First-principles data

According to r²SCAN+D3(BJ), a sheet of RhInBr6 (space group #5) (1 layer thick) has a m_e* of 2.78 m₀.
According to DFT-LDA, a sheet of AlPSe3 (space group #146) (1 layer thick) has a m_e* of 0.20 m₀.
According to DFT (PBEsol), PbZnCd2SSe3 (space group Pm) has a m_e* of 0.37 m₀.
According to HSE06+D3(BJ), ordered Al2Se2.5S0.5 (space group #8) has a m_e* of 0.48 m₀.
According to DFT (r2SCAN), InPtTa (space group #216) has a m_e* of 0.23 m₀.
At the mBEEF level, SrCaSeS3 (space group Aem2) shows a m_e* of 0.51 m₀.
According to SG4, RuOsTe4 (space group P2/m) has a m_e* of 0.68 m₀.
According to DFT (r2SCAN), ordered CsTiTe0.5Se1.5 (space group #1) (remark: doubtful) has a m_e* of 1.69 m₀.
According to MS2, ordered Sn0.75Si0.25O2 (space group #156) has a m_e* of 0.37 m₀.
At the TASK level, Ca3MgC6 (space group Pm) shows a m_e* of 0.92 m₀.
At the r²SCAN+rVV10 level, GaCrSe3 (space group #36) shows a m_e* of 0.77 m₀.
At the DFT (r2SCAN) level, ordered Cd0.6Hg0.4Se0.4Te0.6 (space group #8) (remark: doubtful: the gap is so narrow that the bands may be inverted) shows a m_e* of 0.03 m₀.
According to WC, Al2PBi (space group #122) (remark: doubtful) has a m_e* of 0.31 m₀.
At the WC level, ZnAgPS4 (space group #82) (remark: doubtful) shows a m_e* of 2.17 m₀.
According to HISS, GaMoO3 (space group #15) (remark: not the ground state) has a m_e* of 0.43 m₀.
According to DFT (r2SCAN), Cs2GeCl5Br (space group #107) has a m_e* of 0.63 m₀.
At the optB88-vdW level, HfS2 (space group C2/m) (remark: doubtful) shows a m_e* of 0.53 m₀.
According to DFT (PBEsol), Zn4Cd2STe2Se3 (space group #8) has a m_e* of 0.08 m₀.
According to r²SCAN+SOC, ordered ZnSe0.2Te0.8 (space group #119) has a m_e* of 0.11 m₀.
According to TASK, ordered Mg0.4Cd0.6Se0.2Te0.8 (space group #160) has a m_e* of 0.21 m₀.
According to hybrid DFT (HSE06), ordered Ba0.75Ca0.25Te0.5Se0.5 (space group #65) (remark: doubtful) has a m_e* of 0.38 m₀.
At the r²SCAN+D3(BJ) level, a sheet of MgCaSbI (space group #166) (N = 2 layers) shows a m_e* of 0.27 m₀.
According to N12, LiBa2AgP2 (space group P-6m2) has a m_e* of 0.42 m₀.
According to HISS, Pb2SrO2Cl2 (space group #12) has a m_e* of 0.55 m₀.
At the HSEsol level, H3OBr (space group #160) shows a m_e* of 0.37 m₀.
According to HISS+SOC, TaZrScO6 (space group #102) has a m_e* of 1.57 m₀.
At the MGGAC level, PtCs2F4Cl2 (space group #139) shows a m_e* of 1.32 m₀.
According to HSE03, MgCd3S2Se2 (space group R3m) has a m_e* of 0.16 m₀.
At the r²SCAN+D3(BJ)-ATM level, Ag2AuGaF6 (space group C2/m) shows a m_e* of 0.92 m₀.
At the r²SCAN+rVV10 level, ZnBi2O4 (space group C2/m) shows a m_e* of 0.52 m₀.
At the DFT (r2SCAN) level, TlAg2AsS4 (space group #23) shows a m_e* of 1.09 m₀.
According to DFT (PBEsol), GaCdZnLiSe4 (space group #82) has a m_e* of 0.14 m₀.